According to GGA-PBE, a neutral v_O center (site 2 of 2) in ordered Ba0.5Sr0.5HfO3 (space group No. 65) (periodic cell with 30 atoms) has an average outward displacement of the defect's nearest neighbors of 0.008 Å and a maximum atomic displacement in the host lattice of 0.177 Å.
At the GGA-PBEsol level, ferrotapiolite (FeTa2O6) shows an a-axis lattice constant of 4.779 Å, a lattice parameter c of 9.020 Å, a density ρ of 8.282 g/cm^3, a mean nearest-neighbor separation of 1.992 Å and a minimum distance between any two atoms of 1.970 Å. Experiment gives it a = 4.72, c = 9.2 Å (tetragonal, FeTa2O6 type) and a density of 7.9 g/cm³ (tapiolite).
According to GGA-PBEsol, the NbP(110) surface (space group No. 109) (slab thickness = 4.7 Å) (remark: doubtful) has a workfunction of 4.72 eV.
According to PET-OMat-S (machine-learned potential), Ni3PtAs8 (space group No. 148) has an E_form of -0.29 eV/atom.
According to HSEsol, ordered Mo0.75W0.25Se3 (space group No. 75) (remark: doubtful: the step to a band edge, which was taken from another method's bands, may not hold here) has a calculated Eg of 0.66 eV.
At the r²SCAN level, a neutral v_K center in elpasolite K2NaAlF6 (periodic cell with 40 atoms) shows a calculated maximum gap around the Fermi energy of 8.274 eV and a calculated energy separation between the highest filled and lowest empty states of 0.000 eV.
According to SevenNet-0 (machine-learned potential), a neutral Br_i center in ScV2N2Br (space group No. 187) (24-atom supercell, elemental reference states) has a formation enthalpy of -1.07 eV.
At the GGA-PBEsol level, a H_O center in CaPd3O4 (space group No. 223) (sublattice concentration 1/16) shows an a-axis lattice constant of 5.716 Å, a doped-site bond distance d_avg, averaged over the 3 nearest neighbours of 1.843 Å and a change in cell volume per atom of -0.685 %.